Simulation summary

| Formula | Space group | System | Functional | Result |
|---|---|---|---|---|
| Ti5Pd | Cmmm | Ta substituting for Ti (site 2 of 3), 1 in 20 | HSE06 hybrid DFT | ΔE_sub 0.12 eV |
| Ni7P4Sc3 | C2/m | - | DFT-LDA | density of states within about 0.4 eV of the Fermi energy 0.610 states/eV per atom |
| Ni3InSnSe2 | R-3m | P substituting for Se, 1 in 8 | optPBE-vdW | ΔE_sub 0.01 eV |
| (11-20)-oriented ordered Mg0.5Zn0.5S0.5Se0.5 surface | R3m | t_film = 8.0 Å | HSE06@PBE | ionisation energy 6.72 eV |